We ran RPBE on r²SCAN geometries on one impact of a neutral 4 eV Xe atom on bare Pt(111) surface (polar angle of incidence 45°, impact parameters of 0.92 Å and 1.05 Å with respect to two first-layer Pt atoms, surface temperature 0 K, evaluated when the force on the projectile peaks) (remark: not checked against measurements; one trajectory, not a mean) and found that its potential energy relative to the slab at rest and the projectile at infinity is 2.71 eV.